| formula | system | theory | remark | hydroxylation energy of the stoichiometric interface relative to O₂ and H₂ at 0 K, uncorrected [eV per OH added] |
|---|---|---|---|---|
| MFM capacitor at V = 0 (film: Pca21 Hf₀.₅Zr₀.₅O₂ (001), both electrodes: RuO₂ (100) with O termination) | 8 cation planes thick, ordered alloy, rutile RuO2 strained to fit the film, abrupt single-domain model, polarization counted from cubic fluorite, with 1/2 O added and 1/2 H added for each outermost cation at its top interface, polarized toward the top interface | LDA on r²SCAN+rVV10 geometries | not checked against measurements; an energy is sensitive to spin; the reference film became distorted at an interface; includes any change in the interface's reconstruction | -2.76 |
| MFM capacitor at V = 0 (film: Pca21 HfO₂ (001), both electrodes: TiN (111) with Ti termination) | 8 cation planes thick, rock-salt TiN strained to fit the film, abrupt single-domain model, polarization counted from cubic fluorite, with 1/2 O added and 1/2 H added for each outermost cation at its top interface, polarized toward the top interface | RPBE on r²SCAN+rVV10 geometries | not checked against measurements; includes any change in the interface's reconstruction | -5.32 |